r2SCAN+rVV10 run on monoclinic C7H4IN (P21/c) finished: VB1–VB2 splitting = 0.00 eV